Simulation summary

Compound  Space group  Case  Theory  E_strain [meV per atom]  Uniaxial stress (+ tensile, − compressive) [GPa]
GeSi2O6  C2  -1.2% uniaxial strain along [001]  PBEsol  0.633  -1.097